Computed values

compound & space group & system & functional & remark & result \\
\hline
gas-phase reaction IrI3 + NH3 → IrI2(NH2) + HI & - & - & CCSD(T)//PBE0-D3(BJ) & not checked against measurements; a ground state's spin is unsure; the program warned about an electronic state; the products need a change of spin; the barrier from the reactants' complex may be much higher & Δ‡H (one step, 298 K, from separated reactants) 6.3 kJ/mol \\
bare Ru(0001) surface & - & reaction [C2H5O]* + RuCp2 → C5H5* + [C2H5O]Ru(C5H5) (RuCp2 = bis(cyclopentadienyl)ruthenium) at a full inhibitor layer of ethanol (bound by EtOH → C2H5O* + ½ H2; 5.7 per nm²), less one molecule per cell,, supercell area 1.57 nm², p$_{gas}$ = 10 Pa & transition-state theory on optB88-vdW//r²SCAN+rVV10 & not checked against measurements; a lower path may exist; an inhibitor lifts off the surface, over an unknown barrier; from a constrained structure, not a true saddle; the separated products may be too high; with estimated vibrations & log10 of net reaction events per site per second at 150 °C, disregarding competing reactions -15.2; log10 of net reaction events per site per second at 250 °C, disregarding competing reactions -12.4; log10 of net reaction events per site per second at 350 °C, disregarding competing reactions -10.4 \\
TiAl & P4/mmm & interstitial N, under 1 bar of N2, if no compound forms & PBEsol on rescaled r²SCAN geometries & not checked against measurements; run without spin, though r2SCAN would give the crystal moments; beyond the dilute limit, so only a formal value & log10 of the nitrogen solubility (atoms per host atom) at 100 °C 29.1; log10 of the nitrogen solubility (atoms per host atom) at 400 °C 14.0; log10 of the nitrogen solubility (atoms per host atom) at 800 °C 7.1 \\
HfO$_{2}$:(Lu,Nb) in the polar Pca2₁ phase, on 6.25% and 6.25% of cation sites respectively & - & 0 GPa, Hf$_{28}$Lu$_{2}$Nb$_{2}$O$_{64}$ quasirandom supercell, single configuration & r²SCAN+rVV10 & - & CN_eff(O) 3.4; mean bond distance of O to its bonded neighbours 2.127 angstrom \\